Computed values

formula	space group	theory	volume [Å³/atom]
Cd3Zn3SeOTe4	Cm	DFT-PBEsol	26.6